crystal & space group & theory & result \\
\hline
B2 nickel monoaluminide & Pm$\bar{3}$m & PBE+D2 & density of states within about 0.2 eV of the Fermi level 0.411 states/eV per atom; mean Fermi velocity 7.397 10⁵ m/s \\
Ru-Co-Ni compound Ru$_3$Co$_4$Ni & Amm2 & PW91 & density of states within about 0.2 eV of the Fermi level 1.176 states/eV per atom; spin polarisation near the Fermi level -3.36 %; largest spin moment on one atom 1.459 μB \\